First-principles data

| crystal | space group | method | result |
|---|---|---|---|
| (NH4)2Ge7O15 | C2/c | r²SCAN | electrons per atom (filled shells, N 2p) 4.2; band centre from the valence band top (filled shells, N 2p) -6.93 eV; electrons per atom (filled shells, H 1s) 0.5; band centre from the valence band top (filled shells, H 1s) -6.98 eV; electrons per atom (filled shells, Ge 4s) 0.5; band centre from the valence band top (filled shells, Ge 4s) -7.55 eV |
| Ga3Cs5Se7 | C2/m, #12 | r2SCAN+rVV10 | electrons per atom (filled shells, Cs 5p) 6.0; band centre from the valence band top (filled shells, Cs 5p) -8.08 eV; electrons per atom (filled shells, Ga 4s) 1.0; band centre from the valence band top (filled shells, Ga 4s) -6.66 eV; electrons per atom (filled shells, Ga 4p) 1.8; electrons per atom (filled shells, Se 4p) 4.8 |
| CuAu7 | Fm-3m | r²SCAN | electrons per atom (filled shells, Cu 3d) 9.8; band centre from the Fermi level (filled shells, Cu 3d) -2.22 eV; electrons per atom (filled shells, Au 5d) 9.8; band centre from the Fermi level (filled shells, Au 5d) -4.43 eV |
| SnCoMgLa2 | P4/mmm, #123 | r²SCAN | electrons per atom (filled shells, La 5d) 2.4; band centre from the Fermi level (filled shells, La 5d) -1.99 eV; electrons per atom (filled shells, La 4f) 0.2; band centre from the Fermi level (filled shells, La 4f) -1.24 eV; electrons per atom (filled shells, Co 3d) 8.1; band centre from the Fermi level (filled shells, Co 3d) -1.78 eV |
| Al3Ga4MgBa2 | P-4m2, #115 | r²SCAN | electrons per atom (filled shells, Ba 5p) 5.9; band centre from the Fermi level (filled shells, Ba 5p) -13.45 eV; electrons per atom (filled shells, Ga 4s) 1.2; band centre from the Fermi level (filled shells, Ga 4s) -6.22 eV; electrons per atom (filled shells, Ga 4p) 2.6; band centre from the Fermi level (filled shells, Ga 4p) -2.37 eV |
| SnGa3Pt4Ca2 | P-4m2, #115 | r²SCAN | electrons per atom (filled shells, Sn 5s) 1.3; band centre from the Fermi level (filled shells, Sn 5s) -8.03 eV; electrons per atom (filled shells, Sn 5p) 2.8; band centre from the Fermi level (filled shells, Sn 5p) -3.88 eV |
| C6H5F4NO3S | P2_1/c, #14 | r2SCAN+rVV10 | electrons per atom (filled shells, N 2p) 2.6; band centre from the valence band top (filled shells, N 2p) -7.36 eV; electrons per atom (filled shells, S 3p) 1.4; band centre from the valence band top (filled shells, S 3p) -5.65 eV; electrons per atom (filled shells, F 2p) 5.1; band centre from the valence band top (filled shells, F 2p) -5.55 eV |
| SnLa4SbS2 | P2/m, #10 | r2SCAN+rVV10 | electrons per atom (filled shells, La 5d) 2.0; band centre from the Fermi level (filled shells, La 5d) -2.63 eV; electrons per atom (filled shells, La 4f) 0.2; band centre from the Fermi level (filled shells, La 4f) -1.92 eV; electrons per atom (filled shells, Sn 5s) 1.3; band centre from the Fermi level (filled shells, Sn 5s) -6.73 eV |
| YNiZnGa2 | I-4m2 | r²SCAN | electrons per atom (filled shells, Ga 4s) 1.2; band centre from the Fermi level (filled shells, Ga 4s) -6.97 eV; electrons per atom (filled shells, Ga 4p) 2.7; band centre from the Fermi level (filled shells, Ga 4p) -2.87 eV |
| Y3Cu2Sn4 | C2/m | r²SCAN | electrons per atom (filled shells, Sn 5p) 3.0; band centre from the Fermi level (filled shells, Sn 5p) -2.88 eV |
| Zr2SnP | R3m | r²SCAN | electrons per atom (filled shells, Zr 4d) 3.2; band centre from the Fermi level (filled shells, Zr 4d) -2.64 eV; electrons per atom (filled shells, Sn 5s) 1.4; band centre from the Fermi level (filled shells, Sn 5s) -7.56 eV; electrons per atom (filled shells, Sn 5p) 2.8; band centre from the Fermi level (filled shells, Sn 5p) -2.58 eV |
| Au2Mg3Y2 | C2/m, #12 | r²SCAN | electrons per atom (filled shells, Y 4d) 2.4; band centre from the Fermi level (filled shells, Y 4d) -1.95 eV; electrons per atom (filled shells, Au 5d) 9.7; band centre from the Fermi level (filled shells, Au 5d) -5.21 eV |
| AgTeSe | R3m | r2SCAN+rVV10 | electrons per atom (filled shells, Ag 4d) 9.8; band centre from the Fermi level (filled shells, Ag 4d) -4.52 eV; electrons per atom (filled shells, Te 5s) 1.9; band centre from the Fermi level (filled shells, Te 5s) -11.47 eV; electrons per atom (filled shells, Te 5p) 4.1; band centre from the Fermi level (filled shells, Te 5p) -3.16 eV |
| SrAgCoF6 | P42nm | r2SCAN+U | electrons per atom (filled shells, Ag 4d) 9.9; band centre from the valence band top (filled shells, Ag 4d) -0.85 eV; electrons per atom (filled shells, Co 3d) 6.6; band centre from the valence band top (filled shells, Co 3d) -5.80 eV; electrons per atom (filled shells, F 2p) 5.7; band centre from the valence band top (filled shells, F 2p) -3.81 eV |
| ordered Ba2NI0.5Br0.5 | R-3m, #166 | r2SCAN+rVV10 | electrons per atom (filled shells, Ba 5p) 6.0; band centre from the valence band top (filled shells, Ba 5p) -12.67 eV; electrons per atom (filled shells, N 2p) 4.8; band centre from the valence band top (filled shells, N 2p) -0.51 eV; electrons per atom (filled shells, I 5p) 5.7; band centre from the valence band top (filled shells, I 5p) -3.35 eV |
| Pd3MnBi2O8 | P-1, #2 | r2SCAN+U | electrons per atom (filled shells, Bi 6s) 1.8; band centre from the Fermi level (filled shells, Bi 6s) -9.55 eV; electrons per atom (filled shells, Bi 6p) 1.4; band centre from the Fermi level (filled shells, Bi 6p) -4.67 eV; electrons per atom (filled shells, Mn 3d) 4.9; band centre from the Fermi level (filled shells, Mn 3d) -4.59 eV |